First-principles data

Task: estimate the r2SCAN+rVV10 result for the BiFeO3(11-20)/AlSb(110) interface.
Answer: W_sep 1.33 J m-2, minimum interfacial distance 1.75 angstrom and dipole-induced potential shift at the interface -1.46 eV

Task: estimate the r2SCAN+rVV10 result for the Ba3MgNb2O9(0001)/MnF2(101) interface.
Answer: W_sep 1.35 J m-2, minimum interfacial distance 1.99 angstrom and dipole-induced potential shift at the interface -2.85 eV

Q: What does r2SCAN+rVV10 give for Cu(111)/LiTaO3(10−10) (remark: this method failed a lab check: a work of adhesion's change between two substrates)?
A: The W_sep is 1.01 J m-2, the work of adhesion (capped at twice the metal surface energy) is 1.01 J m-2 and the contact angle is 117 °.

Q: What does r2SCAN+rVV10 give for bilayer AuTeI?
A: The work of separation W_sep is 0.254 J m-2, the k_s is 10.5 GPa/nm and the gap between the layers' outermost nuclei is 2.53 angstrom.

Q: What does r2SCAN+rVV10 give for the PtSe2(0001)/YScO3(110) interface (remark: this method failed a lab check: work of separation)?
A: The W_sep is 0.365 J m-2.

Task: estimate the r2SCAN+rVV10 result for F-43m LiZnP(110) on F-43m GaN(110).
Answer: W_sep 1.01 J m-2, minimum interfacial distance 1.96 angstrom and dipole-induced potential shift at the interface -0.210 eV

Q: What does r2SCAN+rVV10 give for the Sn(110)/PaAs(100) interface, lattice match 2?
A: The W_sep is 1.40 J m-2, the minimum interfacial distance is 3.14 angstrom and the ΔΦ (Sn relative to PaAs) is 1.25 eV.

Task: estimate the r2SCAN+rVV10 result for the CaF2(111)/WSe2(0001) interface.
Answer: W_sep 0.250 J m-2, minimum interfacial distance 3.07 angstrom and dipole-induced potential shift at the interface 0.183 eV

Task: estimate the r2SCAN+rVV10 result for Pnma SrTa2O6(001) on I-42d ZnGeAs2(110).
Answer: W_sep 0.646 J m-2, minimum interfacial distance 1.91 angstrom and dipole-induced potential shift at the interface -1.12 eV

Q: What does r2SCAN+rVV10 give for the PdAs2(100)/YCuO2(11-22) interface (remark: this method failed a lab check: work of separation)?
A: The W_sep is 1.06 J m-2.

Task: estimate the r2SCAN+rVV10 result for the Te(10-10)/RuSb2(010) interface, lattice match 2.
Answer: W_sep 0.812 J m-2, minimum interfacial distance 2.59 angstrom and dipole-induced potential shift at the interface -0.348 eV

Q: What does r2SCAN+rVV10 give for the SrTiO3(100)/AlGaAs2(001) [zincblende (100)] interface, lattice match 2?
A: The W_sep is 1.33 J m-2, the minimum interfacial distance is 1.86 angstrom and the dipole-induced potential shift at the interface is -0.558 eV.

Task: estimate the r2SCAN+rVV10 result for the Ba3SiO5(110)/OsP2(001) interface.
Answer: W_sep 1.53 J m-2, minimum interfacial distance 1.64 angstrom and dipole-induced potential shift at the interface -3.34 eV

Task: estimate the r2SCAN+rVV10 result for the TeO3(01-12)/ZnO(10-10) interface.
Answer: W_sep 1.58 J m-2, minimum interfacial distance 1.88 angstrom and dipole-induced potential shift at the interface 2.33 eV

Task: estimate the r2SCAN+rVV10 result for the La2O2Te(101)/MoO3(100) interface.
Answer: W_sep 0.860 J m-2, minimum interfacial distance 2.39 angstrom and dipole-induced potential shift at the interface -4.05 eV

Q: What does r2SCAN+rVV10 give for the Y3Ge5(001)/Cu(100) interface, lattice match 3?
A: The W_sep is 2.34 J m-2, the minimum interfacial distance is 2.28 angstrom and the ΔΦ (Y3Ge5 relative to Cu) is -0.244 eV.